Calculated properties

CaCN2 [P3121] was studied in hybrid DFT (HSE06), where its calculated smallest valence-to-conduction band separation at the same k-point equals 5.82 eV.
FeInCrF6 [I-4m2] was studied in r2SCAN+U, where its heat of formation equals -2.56 eV per atom.
Within DFT (r2SCAN), CsCuS2 [Immm] is found to have an atomic volume of 28.1 Å³/atom.
Within DFT (r2SCAN), InSb [Immm] is found to have a heat of formation of -0.03 eV per atom. In the lab, InSb (zincblende, F-43m) shows a formation enthalpy of -29.3 kJ/mol (298 K).
Within DFT (r2SCAN), Ca5Mg4In [R-3m] is found to have an atomic volume of 30.4 Å³/atom.
PSI3 [P21/m] was studied in hybrid DFT (HSE06), where its calculated energy gap equals 1.58 eV.
Within DFT (r2SCAN), half-Heusler ZrRuTe is found to have a K0 of 151 GPa.
Within r2SCAN+rVV10, LiCrVTe3 [R-3] is found to have an atomic volume of 22.8 Å³/atom.